At the HSE06 on r²SCAN geometries level, an O atom (of a hydroxyl; neighbours In at 2.16 Å (which has 6 O), In at 2.32 Å (6 O), In at 2.48 Å (6 O); H at 0.983 Å; 0.98 Å from the defect) at interstitial H (charge -1; as a hydroxyl; nearest metals In at 2.5 Å, In at 2.5 Å, Zn at 2.5 Å, In at 2.8 Å and In at 3.0 Å) in amorphous In-Ga-Zn oxide (In:Ga:Zn = 4:1:1) (remark: such values missed their lab check; a learned potential made the glass; metals trap two of the electrons, and in HSE06 such forms are almost never as stable as charge +1; includes a lasting rearrangement of the glass) shows an electric quadrupole coupling constant C_Q of the O-17 nucleus of -5.49 MHz and an EFG asymmetry parameter η of 0.62.

According to LAK on r²SCAN geometries, an O atom (bonded to 3 In and 1 Ga; to 3 In without the defect; 3.81 Å from the defect) at an O vacancy (charge +2; the missing O was bonded to 3 In and 1 Ga; nearest metals In at 2.4 Å, Ga at 2.5 Å, In at 2.5 Å, In at 2.6 Å and Ga at 3.3 Å) in a-InGaO (In:Ga = 2:1) (remark: such values missed their lab check; a learned potential made the glass; includes a lasting rearrangement of the glass) has an electric quadrupole coupling constant C_Q of the O-17 nucleus of 3.52 MHz.

At the LAK on r²SCAN geometries level, an O atom (bonded to 3 In and 1 Zn at 1.97 to 2.17 Å) in amorphous 3:2:1 indium-gallium-zinc oxide (defect-free, quenched sample 8) (remark: such values missed their lab check; a learned potential made the glass; the sign means little, as η is near 1) shows an electric quadrupole coupling constant C_Q of the O-17 nucleus of 2.65 MHz.

According to HSE06 on r²SCAN geometries, an O atom (bonded to 4 In; to 3 In and 1 Zn without the defect; 4.00 Å from the defect) at an O vacancy (charge +2; the missing O was bonded to 2 In and 2 Zn; nearest metals In at 2.1 Å, Zn at 2.4 Å, In at 2.6 Å, Zn at 2.8 Å and Zn at 2.8 Å) in amorphous 5:1:3 indium-gallium-zinc oxide (remark: such values missed their lab check; a learned potential made the glass; includes a lasting rearrangement of the glass; the sign means little, as η is near 1) has an electric quadrupole coupling constant C_Q of the O-17 nucleus of 2.69 MHz.